DFT-r2SCAN gives Ga3Pd4Ge (space group R3) a lattice parameter along the a axis of 6.983 Å, a lattice parameter c of 8.489 Å, a theoretical density of 9.831 g cm⁻³, a mean distance to the closest neighbouring atom of 2.546 Å and an average distance between Ge and its 13 nearest neighbours of 2.836 Å. vdW-DF3-opt1 predicts that Ru substituting for Co in La3CoBi (space group R-3m) (1 in 7) has an average DOS within approximately ±0.4 eV of the Fermi level of 0.907 states/eV per atom.